According to DFT (r2SCAN), triclinic La<sub>2</sub>MgRhO<sub>6</sub> [P-1, #2] has a net magnetization of 0.10 μB per atom.
According to r2SCAN+U, monoclinic Zn<sub>3</sub>MnF<sub>8</sub> [Cm, #8] has a VB1–VB2 splitting in the spin channel of the VBM of 0.11 eV.